1. BaCu2GeS4 (I-42m): r²SCAN DOS effective mass m_d* of the conduction band 0.58 mₑ, effective DOS N_c (T = 300 K) 1.1e+19 cm⁻³, energy offset of the second conduction band from the first 1.61 eV, valence-band hole effective mass 0.96 mₑ, valence-band density-of-states effective mass 1.1 mₑ, effective valence band density of states (300 K) 2.9e+19 cm⁻³
2. Tl2WBr8 (C2/m): r²SCAN+rVV10 calculated E_g 0.07 eV
3. Bi3MoO7 (C2): r²SCAN+U shifted to the HSE06 gap calculated E_onset − E_g 0.17 eV, direct absorption onset at α = 10 μm⁻¹ 2.35 eV, absorption coefficient at 589 nm from direct transitions 0.64 per μm, theoretical maximum power conversion efficiency of a 0.5 μm thick solar cell from direct absorption 18.7 %
4. Rb2CaMgSb2 (P-4m2): r²SCAN+rVV10 shifted to the HSE06 gap RI (long-wavelength limit) 2.58, electronic dielectric constant 6.65, refractive index at a wavelength of 589 nm 3.08, long-wavelength refractive-index anisotropy 0.041, birefringence value (Δn) at λ = 589 nm 0.062, direct absorption onset at α = 1 μm⁻¹ 1.98 eV